Ga5AgTe8 in No. 5 by HSE06 with spin–orbit coupling => undoped conductivity over relaxation time (third, 300 K) 1.2e-05 ×10¹⁸ per Ω m s, undoped conductivity over relaxation time (third, 600 K) 0.0095 ×10¹⁸ per Ω m s, undoped conductivity over relaxation time (third, 900 K) 0.12 ×10¹⁸ per Ω m s
MoCu2O4 in No. 70 by r2SCAN with spin–orbit coupling => undoped conductivity over relaxation time (a, 900 K) 0.00054 ×10¹⁸ per Ω m s, undoped conductivity over relaxation time (b, 900 K) 0.00055 ×10¹⁸ per Ω m s, undoped conductivity over relaxation time (c, 900 K) 0.00063 ×10¹⁸ per Ω m s
SmLiGe in No. 189 by r2SCAN with spin–orbit coupling (remark: The undoped crystal's own electrons and holes change the coefficient by 10 μV/K or more up to 10²⁰ per cm³ at 300 K, up to 10²⁰ at 600 K and up to 10²¹ at 900 K, and the second set's often at heavier doping and lower temperature too. Those values, of which some even have their sign reversed, hang on the overlap, and on giving electrons and holes the same relaxation time. r2SCAN can close a real gap. In the DFT code and without spin-orbit coupling, HSE06 gives these bands no gap) => undoped conductivity over relaxation time (300 K) 6.4 ×10¹⁸ per Ω m s, undoped conductivity over relaxation time (600 K) 12 ×10¹⁸ per Ω m s, undoped conductivity over relaxation time (900 K) 18 ×10¹⁸ per Ω m s
CaSr5Te6 in No. 12 by r2SCAN with spin–orbit coupling => undoped conductivity over relaxation time (900 K) 0.00010 ×10¹⁸ per Ω m s
CrMg2SrN4 in No. 31 by r2SCAN with spin–orbit coupling => undoped conductivity over relaxation time (900 K) 0.00013 ×10¹⁸ per Ω m s
Mo2Ho2C3 in No. 12 by r2SCAN with spin–orbit coupling (remark: The undoped crystal's own electrons and holes change the coefficient by 10 μV/K or more up to 10²¹ per cm³ at 300 K, up to 10²¹ at 600 K and up to 10²¹ at 900 K, and the second set's often at heavier doping and lower temperature too. Those values, of which some even have their sign reversed, hang on the overlap, and on giving electrons and holes the same relaxation time. r2SCAN can close a real gap) => undoped conductivity over relaxation time (third, 300 K) 110 ×10¹⁸ per Ω m s, undoped conductivity over relaxation time (third, 600 K) 110 ×10¹⁸ per Ω m s, undoped conductivity over relaxation time (third, 900 K) 110 ×10¹⁸ per Ω m s
tetragonal Ru2Si3 in No. 116 by r2SCAN with spin–orbit coupling (remark: The undoped crystal's own electrons and holes change the coefficient by 10 μV/K or more up to 10¹⁸ per cm³ at 600 K and up to 10¹⁹ at 900 K, and the second set's often at heavier doping and lower temperature too. Those values hang on the gap, and on giving electrons and holes the same relaxation time. HSE06 gives these bands a gap of 0.87 eV) => undoped conductivity over relaxation time (300 K) 8.5e-05 ×10¹⁸ per Ω m s, undoped conductivity over relaxation time (600 K) 0.035 ×10¹⁸ per Ω m s, undoped conductivity over relaxation time (900 K) 0.33 ×10¹⁸ per Ω m s
SrAs3 in C2/m by r2SCAN with spin–orbit coupling (remark: The undoped crystal's own electrons and holes change the coefficient by 10 μV/K or more up to 10²⁰ per cm³ at 300 K, up to 10²⁰ at 600 K and up to 10²⁰ at 900 K, and the second set's often at heavier doping and lower temperature too. Those values, of which some even have their sign reversed, hang on the overlap, and on giving electrons and holes the same relaxation time. r2SCAN can close a real gap) => undoped conductivity over relaxation time (third, 300 K) 6.1 ×10¹⁸ per Ω m s, undoped conductivity over relaxation time (third, 600 K) 7.9 ×10¹⁸ per Ω m s, undoped conductivity over relaxation time (third, 900 K) 10 ×10¹⁸ per Ω m s
MgGa2SnN4 in I-42m by r2SCAN with spin–orbit coupling => undoped conductivity over relaxation time (900 K) 0.00035 ×10¹⁸ per Ω m s
MoCu2S4 in No. 111 by HSE06 with spin–orbit coupling => undoped conductivity over relaxation time (a, 900 K) 0.00014 ×10¹⁸ per Ω m s, undoped conductivity over relaxation time (c, 900 K) 0.00017 ×10¹⁸ per Ω m s
Cu3Ba2P4 in No. 72 by HSE06 with spin–orbit coupling => undoped conductivity over relaxation time (c, 300 K) 190 ×10¹⁸ per Ω m s, undoped conductivity over relaxation time (c, 600 K) 190 ×10¹⁸ per Ω m s, undoped conductivity over relaxation time (c, 900 K) 180 ×10¹⁸ per Ω m s
SmCuPb in P63mc by r2SCAN with spin–orbit coupling (remark: The undoped crystal's own electrons and holes change the coefficient by 10 μV/K or more up to 10²⁰ per cm³ at 300 K, up to 10²⁰ at 600 K and up to 10²¹ at 900 K, and the second set's often at heavier doping and lower temperature too. Those values, of which some even have their sign reversed, hang on the overlap, and on giving electrons and holes the same relaxation time. r2SCAN can close a real gap. In the DFT code and without spin-orbit coupling, HSE06 gives these bands no gap) => undoped conductivity over relaxation time (a, 300 K) 72 ×10¹⁸ per Ω m s, undoped conductivity over relaxation time (a, 600 K) 72 ×10¹⁸ per Ω m s, undoped conductivity over relaxation time (a, 900 K) 73 ×10¹⁸ per Ω m s, undoped conductivity over relaxation time (c, 300 K) 25 ×10¹⁸ per Ω m s, undoped conductivity over relaxation time (c, 600 K) 27 ×10¹⁸ per Ω m s, undoped conductivity over relaxation time (c, 900 K) 30 ×10¹⁸ per Ω m s
Sb2AsS2 in No. 12 by r2SCAN with spin–orbit coupling (remark: The undoped crystal's own electrons and holes change the coefficient by 10 μV/K or more up to 10¹⁸ per cm³ at 600 K and up to 10¹⁹ at 900 K, and the second set's often at heavier doping and lower temperature too. Those values, of which some even have their sign reversed, hang on the gap, and on giving electrons and holes the same relaxation time. r2SCAN usually makes a gap too narrow. HSE06 gives these bands a gap of 0.59 eV) => undoped conductivity over relaxation time (300 K) 0.0019 ×10¹⁸ per Ω m s, undoped conductivity over relaxation time (600 K) 0.14 ×10¹⁸ per Ω m s, undoped conductivity over relaxation time (900 K) 0.72 ×10¹⁸ per Ω m s
Pd4Ti2HfAs4 in No. 6 by HSE06 with spin–orbit coupling => undoped conductivity over relaxation time (third, 300 K) 9.6 ×10¹⁸ per Ω m s, undoped conductivity over relaxation time (third, 600 K) 10 ×10¹⁸ per Ω m s, undoped conductivity over relaxation time (third, 900 K) 11 ×10¹⁸ per Ω m s
In3CuSb2Te2 in No. 115 by r2SCAN with spin–orbit coupling (remark: The undoped crystal's own electrons and holes change the coefficient by 10 μV/K or more up to 10¹⁹ per cm³ at 300 K, up to 10¹⁹ at 600 K and up to 10²⁰ at 900 K, and the second set's often at heavier doping and lower temperature too. Those values, of which some even have their sign reversed, hang on the gap, and on giving electrons and holes the same relaxation time. r2SCAN usually makes a gap too narrow) => undoped conductivity over relaxation time (300 K) 0.35 ×10¹⁸ per Ω m s, undoped conductivity over relaxation time (600 K) 0.98 ×10¹⁸ per Ω m s, undoped conductivity over relaxation time (900 K) 2.1 ×10¹⁸ per Ω m s
GaAgTe2 in No. 115 by r2SCAN with spin–orbit coupling (remark: The undoped crystal's own electrons and holes change the coefficient by 10 μV/K or more up to 10¹⁹ per cm³ at 300 K, up to 10¹⁹ at 600 K and up to 10²⁰ at 900 K, and the second set's often at heavier doping and lower temperature too. Those values, of which some even have their sign reversed, hang on the gap, and on giving electrons and holes the same relaxation time. r2SCAN usually makes a gap too narrow. HSE06 gives these bands a gap of 0.31 eV) => undoped conductivity over relaxation time (300 K) 0.37 ×10¹⁸ per Ω m s, undoped conductivity over relaxation time (600 K) 1.6 ×10¹⁸ per Ω m s, undoped conductivity over relaxation time (900 K) 3.8 ×10¹⁸ per Ω m s